First-principles data

crystal & space group & method & splitting of the conduction edge between the spins by G0W0 from r2SCAN with spin-orbit coupling [eV] & band gap by G0W0 from r2SCAN with spin-orbit coupling [eV] & margin from the conduction edge up to the lowest empty d level by G0W0 from r2SCAN with spin-orbit coupling [eV] \\
\hline
CrO(OH) & Pmn21 & spin-polarised G0W0@r2SCAN (with PBE+U's spin-orbit coupling added) & 0.00 & 3.80 & 0.00 \\
Li2CrVO4 & R-3m & spin-polarised G0W0@r2SCAN (with PBEsol+U's spin-orbit coupling added) & 0.00 & 1.35 & 0.00 \\